Simulation summary

Task: estimate the r²SCAN result for an iron-for-zinc substitution (Fe_Zn) in ZnInGaO4 (space group R3m) (remark: this charge state isn't settled).
Answer: nearest-neighbour distance dNN of Fe (neighbour: O), charge +2 1.81 Å, Fe off-site displacement, q = +2 0.18 Å, nearest-neighbour distance dNN of Fe (neighbour: O), charge +1 1.92 Å and Fe off-site displacement, q = +1 0.05 Å